formula	system	functional	remark	common logarithm of the rate constant of the back reaction in s⁻¹ per site, at 300 °C and unit coverages
decomposition of surface-bound C₂H₂ to surface-bound CHC and H on Mo(110) with 10.7 coadsorbed O atoms per nm²	slab cell with a surface area of 1.12 nm²	harmonic transition-state theory on r2SCAN+rVV10//rev-vdW-DF2	the same calculation in rev-vdW-DF2 missed its lab check on clean surfaces' barriers; the layer rearranges into a lower form than its reference; the layer has a lower arrangement that the search missed; the layer rearranges into a higher form than its reference, and a lower one may exist	4.9